LaPd4In2, (101) film, about 9 Å thick (on the ordered crystal's own axes), with Ga for the outermost In | DFT-PBEsol | density of states within about 0.2 eV of the Fermi level 0.457 states/eV per atom
Ge₇Mn₂Y₃ in No. 10, neutral V_{Ge} center (site 2 of 4), 24-atom cell | PBEsol+DMFT | largest lasting moment of a d shell in the paramagnet 2.571 μB | largest instantaneous moment of a d shell 2.955 μB
BaGeMg in No. 62 | PET-OMAD-S (machine-learned potential) | energy of formation -0.52 eV/atom
Cu₂SSe₃SnZn in No. 1, Pb_{Sn} center, 1 in 4 | DFT-HSE06 (remark: doubtful: it includes the strain energy of another functional's geometry) | substitution energy 0.92 eV
AsFe₃(0001) surface in No. 194, 6.3 Å film | DFT (LDA) | net moment 2.05 μB/atom
AlPd₅Zn₄ in No. 123 | BEEF-vdW | density of states within about 0.2 eV of the Fermi level 0.392 states/eV per atom
IrRh₈RuV₂ in No. 12 | DFT-PBEsol | bulk modulus 295 GPa
Cl₂F₂HNa₅ in No. 12 | SevenNet-0+D3(BJ) (machine-learned potential) (remark: doubtful: the cell and its end members may not have kept one structure) | energy of mixing from Na5HF4 and Na5HCl4 in the C2/m structure 44.04 meV/atom
Ca₂IrLa(100) surface in No. 62, 3.8 Å film | HSEsol | density of states within about 0.2 eV of the Fermi level 0.524 states/eV per atom
SiSn in P3m1, P substituting for Sn (site 1 of 4), 1 in 16 | optB88-vdW (remark: doubtful: the moment doesn't fit the electron count, so bands are partly filled on this k-mesh) | net spin moment of the cell 0.632 μB | largest spin moment on one atom 0.049 μB
CaV3Sb4 in Fmmm, Nb substituting for V (site 1 of 2), 1 in 12 | WC | density of states within about 0.4 eV of the Fermi level 0.799 states/eV per atom
Au₅Zn₂(001) surface in No. 15, 11.0 Å film | DFT-PBEsol | work function 4.82 eV
AlTa₂(001) surface in No. 141, 12.9 Å film | DFT-r2SCAN | mean distance to the nearest neighbour 2.809 Å | distance between the film's outermost nuclei 10.86 Å | shortest distance between two atoms 2.808 Å
KLaS₂(112̄0) surface in No. 166, 12.7 Å film | PBEsol+D3(BJ) | ionization energy 4.47 eV
HfMgO₆Sc₂ in No. 146, neutral Scᵢ center, 40-atom cell | DFT-PBEsol (remark: doubtful: the moment doesn't fit the electron count, so bands are partly filled on this k-mesh) | net spin moment of the cell 0.691 μB | largest spin moment on one atom 0.076 μB
AsW(110) surface in No. 109, 5.9 Å film | DFT-PBEsol | work function 4.54 eV
Au₃Ca₂Y(010) surface in No. 65, 22.8 Å film | v2-sregTM | density of states within about 0.2 eV of the Fermi level 0.655 states/eV per atom
Hf₂PZnZr in No. 36 | BLYP | density of states within about 0.4 eV of the Fermi level 0.711 states/eV per atom
IrO₅SrZn in No. 15, Ga_{Zn} center, 1 in 4 | PET-OMat-S (machine-learned potential) | substitution energy -1.85 eV
Ru₃Sn₇ in No. 229 | TPSS | calculated gap between filled and empty levels 0.000 eV
Au₂MnZn(110) surface in No. 225, 6.6 Å film | WC (remark: doubtful: it includes the strain energy of another functional's geometry) | surface energy 1.17 J/m2
P₆Pt₄Sr in No. 15 | DFT-HSE06 | calculated band gap 0.81 eV
FMg₂N(001) surface in No. 141, 10.0 Å film | DFT-HSE06 | electron affinity 1.70 eV
Hf4ZrSe5Te5 in P3m1 | optB86b-vdW | density of states within about 0.4 eV of the Fermi level 0.257 states/eV per atom
C14 TaCo2 in P63/mmc, Zn substituting for Co (site 1 of 2), 1 in 24 | DFT-r2SCAN | lattice constant a 4.786 Å | lattice constant c 7.803 Å | mean distance from the doped site to its 6 nearest neighbours 2.435 Å | change in volume per atom 0.580 %
Ru4Al3Ge3 in Cmmm | DFT-r2SCAN | energy of formation -0.42 eV/atom
Cl₆CrCsV in No. 149 | DFT-r2SCAN | energy of formation -1.79 eV/atom
AsIn₂Sb in No. 6, neutral V_{In} center (site 6 of 6), 24-atom cell, from the pure elements | TM (remark: doubtful: it includes the strain energy of another functional's geometry) | defect formation energy 2.73 eV
Al₅Ta₄(100) surface in No. 139, 8.8 Å film | r2SCAN+SOC | density of states within about 0.2 eV of the Fermi level 0.566 states/eV per atom
O₃Re(101̄0) surface in No. 191, 15.4 Å film | HSE12s+SOC | work function 7.25 eV; vs measured: O3Re (Pm-3m): work function = 6.75 eV (film, polycrystalline)
NbO₉Sr₃Ti₂ in No. 164, S_{O} center (next to 2 Ti), 1 in 27 | DFT-HSE06 | substitution energy 3.82 eV
Al₂OTi₆ in No. 225, neutral V_{O} center, 36-atom cell | DFT-r2SCAN | mean outward shift of the defect site's first shell of neighbours -0.036 Å | largest shift of a host atom 0.036 Å